First-principles data

formula	system	theory	remark	result
reaction AlH2(Me-amd)* → AlH(Me-amd)* + H* on Al/Sc-terminated Al3Sc(111)	Me-amd: N,N'-dimethylacetamidinate	harmonic transition-state theory on RPBE//rev-vdW-DF2	no saddle, as the path falls straight to the products	log10 of the backward rate constant in s⁻¹ (300 °C, per site at unit coverages) -3.8; log10 of the reaction probability per collision from the gas (300 °C) -11.1
conversion of star-type C4* to CCC* by loss of C* on the silicon-terminated (101̄2) face of NbSi₂	star-C4: three bare carbon atoms around a fourth	harmonic transition-state theory on RPBE//rev-vdW-DF2	the surface itself rearranges; a lower minimum than the products' lies just after the saddle	log10 of the backward rate constant in s⁻¹ (300 °C, per site at unit coverages) 5.8
splitting of chemisorbed CH₂NH₂ into adsorbed CHNH₂ and a hydrogen adatom on Si-terminated WSi₂(112) with the tetragonal structure	-	harmonic transition-state theory on RPBE//rev-vdW-DF2	the surface itself rearranges; the barrier may be too low, as DFT didn't follow the whole path	log10 of the backward rate constant in s⁻¹ (300 °C, per site at unit coverages) 5.7
elementary step AlClI* → AlI* + Cl* at the Al/Rh-terminated (110) surface of RhAl	-	harmonic transition-state theory on rev-vdW-DF2	this method missed its lab check on barriers; a lower path, on which other bonds change too, may exist	log10 of the backward rate constant in s⁻¹ (300 °C, per site at unit coverages) 9.0
chain-breaking step C6* → 2 CCC* on the Si-terminated NiSi₂(111) slab	chain-C6: a chain of bare carbon atoms	harmonic transition-state theory on r2SCAN+rVV10//rev-vdW-DF2	the same calculation in rev-vdW-DF2 missed its lab check on barriers; a much lower path may exist	log10 of the backward rate constant in s⁻¹ (300 °C, per site at unit coverages) 4.7
dissociation of Mo(NH)(OH)Cl₂* into Mo(OH)Cl₂* and NH* on Mo/N-terminated β-Mo₂N(001)	-	harmonic transition-state theory on RPBE//rev-vdW-DF2	-	log10 of the backward rate constant in s⁻¹ (300 °C, per site at unit coverages) 4.1
the reaction HCOOH* → CHOH* + O* on Mo(110) precovered with 6.2 O per nm²	1.12 nm² cell	harmonic transition-state theory on rev-vdW-DF2	this method missed its lab check on clean surfaces' barriers; the barrier may be too high, as the path starts above the reactants' lowest state	log10 of the backward rate constant in s⁻¹ (300 °C, per site at unit coverages) 0.2
reaction Ta((CH3)3CN)(N(CH3)2)3* → Ta((CH3)3CN)(CH3NCH2)(N(CH3)2)2* + H* on Al-terminated Al3Ta(110)	-	harmonic transition-state theory on RPBE//rev-vdW-DF2	the barrier may be too low, as DFT didn't follow the whole path	log10 of the backward rate constant in s⁻¹ (300 °C, per site at unit coverages) 2.5; log10 of the reaction probability per collision from the gas (300 °C) -24.5